Calculated properties

PBEsol on rescaled r2SCAN geometries run on Al3Sc (scandium trialuminide) in Pm-3m, unsupported 1.42-nm-thick nanosheet with (111) faces, made, 6 atomic layers, 300 K, current along [1-21] (remark: not checked against measurements) finished: ballistic conductance divided by width (G_b/W) = 6.84 G₀/nm, ballistic conductance per unit cross-sectional area = 0.376 ×10¹⁵ S/m², per-area ballistic conductance ratio (G/A)/(G/A)_bulk = 0.663, fraction of bulk conductivity at the same constant scattering time = 0.385